Formula & Symmetry & System & Functional & Eg(G0W0) − Eg(HSE06) [eV] \\
\hline
CrSrO2 & P4/mmm, no. 123 & start: HSE06 & derived from spin-polarised G0W0@HSE06 & 0.09 \\
Al4ScCON3 & R3m, no. 160 & start: HSE06 & derived from G0W0@HSE06 & 0.68 \\
Pt3Ba3F16 & P-1, no. 2 & - & derived from G0W0@HSE06 & 2.55 \\
Li9C4N11 & I-4, no. 82 & - & derived from G0W0@HSE06 & 1.98 \\
CrO2H2 & C2/m, no. 12 & start: HSE06 & derived from spin-polarised G0W0@HSE06 & 1.23 \\
ordered Cs0.5K0.5H & I4_1/amd, no. 141 & start: HSE06 & derived from G0W0@HSE06 & 1.80 \\
K3ZnPH2 & R3m & start: HSE06 & derived from G0W0@HSE06 & 0.75 \\
ZnK2Te2 & I4/mmm, no. 139 & start: HSE06 & derived from G0W0@HSE06 & 1.17 \\
CsZnScS3 & Cmcm & start: HSE06 & derived from G0W0@HSE06 & 0.89 \\
TaCl4 & C2/m & - & derived from G0W0@HSE06 & 1.08 \\
Ba2InSbO6 & Fm-3m & - & derived from G0W0@HSE06 & 0.95 \\
AuCsS & Cmcm, no. 63 & - & derived from G0W0@HSE06 & 0.94 \\